Calculated properties

coesite (SiO2) in C2/c, Re substituting for Si (site 2 of 2), 1 in 8 | hybrid DFT (HSE06) | a 7.406 Å | cell parameter along the b axis 12.35 Å | unit-cell parameter c 7.367 Å | ⟨d_NN⟩ (dopant site, 4-fold coordination) 1.874 Å | volumetric strain based on volume per atom 3.814 %
CoO₆RaTe in P312, No. 149, neutral Ne in an interstitial position (Neᵢ), 27-atom supercell | DFT (r2SCAN) | average DOS within approximately ±0.4 eV of the Fermi level 0.308 states/eV per atom | spin polarization near the Fermi level -97.82 % | net spin magnetic moment per cell 2.999 Bohr magnetons | maximum local spin moment 0.716 Bohr magnetons
Ti2Mo2S7Te in P3m1 | DFT (LDA) | average DOS within approximately ±0.4 eV of the Fermi level 0.396 states/eV per atom | spin polarization near the Fermi level 5.84 % | maximum local spin moment 0.338 Bohr magnetons
O₉Sr₃TaTi₂ in P3̄m1, No. 164 | DFT (r2SCAN) | average DOS within approximately ±0.4 eV of the Fermi level 0.205 states/eV per atom
OTi₂Zn in P2₁/m, No. 11, neutral Zn-site vacancy (VZn), 32-atom supercell | r2SCAN+D3(BJ)-ATM | average DOS within approximately ±0.4 eV of the Fermi level 0.695 states/eV per atom
CrTa₃(110) surface in P4/mmm, No. 123, film thickness 6.7 Å | DFT (r2SCAN) | average DOS within approximately ±0.2 eV of the Fermi level 1.211 states/eV per atom
GePd₂ in P31m, No. 157 | DFT (r2SCAN) | a 6.666 Å | unit-cell parameter c 3.520 Å
Cu₄Ge₂SeTe₅ in P1, No. 1 | DFT (r2SCAN) | cell volume per atom 25.9 Å3/atom